Computed values

At the hybrid DFT (HSE06) level, H_i point defect near the interface of a-La₂O₃ on a-SiO₂ (5.3 Å into the amorphous La2O3 from interface 2, bonded to 1 O at charge +1, bonded to 3 La at charge -1) (remark: one site in one model; a metastable level; the H stays a proton, with its electrons on the stack's own atoms; not converged with the cell's size; this method missed its lab check) shows a thermodynamic transition level ε(+1/0) relative to the valence band maximum of amorphous La₂O₃ of 4.15 eV, an energy from the +1/0 transition level up to the amorphous La₂O₃ CBM of 0.58 eV, a thermodynamic transition level ε(+1/0) relative to the valence band maximum of amorphous SiO₂ of 6.22 eV, an energy from the +1/0 transition level up to the amorphous SiO₂ CBM of 1.26 eV, a thermodynamic transition level ε(0/-1) relative to the valence band maximum of amorphous La₂O₃ of 2.37 eV and an energy from the 0/-1 transition level up to the amorphous La₂O₃ CBM of 2.36 eV.